[r2SCAN on HSE06 geometries] monoclinic ZrO2 (space group P21/c), Cl on O's site next to interstitial F, charge +1, spin 1/2, on the O site with 3 Zr at a mean 2.09 Å, about C1 symmetry, nucleus: Zr with 7 O at 2.04 to 2.36 Å and 1 Cl at 2.92 Å, 2.18 Å from the atom with the most spin (remark: this charge is never the stable one; the isotropic part is numerically unsure by about 3 MHz; the isotropic part lacks core polarization; in a test radical the isotropic part was over 25% off the all-electron value): isotropic ⁹¹Zr hyperfine coupling a = 6.33 MHz